Calculated properties

Mg6IrAg2 [P-3m1] / r2SCAN / phonon-induced electrical resistivity parallel to the basal plane at 300 K: 8.074 μΩ cm / phonon resistivity ρ_ph parallel to c at T = 300 K: 9.797 μΩ cm / EPC constant λ: 0.295 / average distance an electron travels between collisions at 300 K: 14.81 nm